DFT results

* amorphous InGaZnO4, Zn atom (bonded to 4 O; 3.88 Å from the defect) (the lower in coupling of 2 such) at an O vacancy holding one H (charge -1; as H on metal; the missing O was bonded to 1 In and 3 Ga; nearest metals Ga at 2.0 Å, Ga at 2.2 Å, Ga at 2.5 Å, In at 2.5 Å and In at 2.9 Å): HSE06 on r2SCAN geometries (remark: such values missed their lab check; a learned potential made the glass; metals trap two of the electrons, and in HSE06 such forms are almost never as stable as charge +1) quadrupole coupling C_Q of ⁶⁷Zn -11.1 MHz